Q: What does hybrid DFT (HSE06) give for Ba$_4$O$_3$F [Pm-3m, No. 221]?
A: The calculated band gap is 0.0 eV.

Q: What does rev-vdW-DF2 give for Cd$_3$Zn$_2$Se$_2$Te$_3$ [Imm2, No. 44] (-2% biaxial strain in the (010) plane)?
A: The calculated band gap is 0.4 eV.

Q: What does DD-r²SCANH give for YInS3 [Cmc21] (on the lattice of ScInS3)?
A: The calculated band gap is 3.3 eV.

Task: estimate the evGW0@r²SCAN result for Zn$_2$GeSiN$_4$ [I-4, No. 82].
Answer: calculated band gap 4.4 eV

Task: estimate the HISS result for the copper mercury aluminum telluride CuHg$_2$AlTe$_4$ [Cm, No. 8].
Answer: calculated band gap 1.1 eV

Q: What does RS-DDH give for AsNO [P3$_2$, No. 145]?
A: The calculated band gap is 4.5 eV.

Task: estimate the hybrid DFT (HSE06) result for Y$_3$LiAl$_2$ intermetallic [P4/mmm, No. 123] (on the lattice of Sc3LiAl2).
Answer: calculated band gap 0.0 eV

Q: What does evGW0@r²SCAN give for the lithium copper titanium sulfide Li$_2$Cu$_2$TiS$_4$ [I-42m, No. 121]?
A: The calculated band gap is 3.2 eV.

Task: estimate the HSE06+D3(BJ) result for Au$_4$S$_4$I$_3$Br [P1, No. 1].
Answer: calculated band gap 0.8 eV

Task: estimate the PBE0-1/3 result for the lead zinc telluride PbZn$_3$Te$_4$ [R3m, No. 160].
Answer: calculated band gap 2.2 eV

Q: What does hybrid DFT (HSE06) give for the magnesium zinc cadmium telluride MgZnCd$_2$Te$_4$ [Cm, No. 8] (+3% biaxial strain in the (010) plane, other dimensions held)?
A: The calculated band gap is 1.6 eV.

Task: estimate the TASK result for scheelite-type yttrium vanadate (+2% uniaxial strain along [001], other dimensions held).
Answer: calculated band gap 3.5 eV
In experiments on unstrained YVO4 (I41/amd), the band gap is 3.5 eV.